Computed values

Within r2SCAN+rVV10, Cl on S's site near the interface of amorphous HfO2 on monolayer MoS2 (1.3 Å into the monolayer MoS2 from interface 1) (remark: one site in one model; includes a wider rearrangement of the stack; the same calculation in HSE06 missed its lab check) is found to have a defect level (+1/0) above the valence band edge of monolayer MoS2 of 1.46 eV.